Compound & System & Method & Remark & Net s spin on the atom (in its PAW sphere) [electrons] & Net p spin on the atom (in its PAW sphere) [electrons] & Net d spin on the atom (in its PAW sphere) [electrons] \\
\hline
amorphous InGaZnO4 (cooled at 3 K/ps) & In atom (neighbours O at 2.12, 2.12, 2.16, 2.16, 2.18 and 2.57 Å; nearest metal Ga at 2.86 Å; 4.51 Å from the defect) at an O vacancy (charge +1; the missing O was bonded to 1 In, 1 Ga and 2 Zn; nearest metals Ga at 1.9 Å, Zn at 2.0 Å, Zn at 2.3 Å, In at 2.5 Å and Zn at 3.0 Å) & LAK on r2SCAN geometries & a learned potential made the glass; this form is never the stable one in HSE06 & 0.003 & 0.001 & 0.000 \\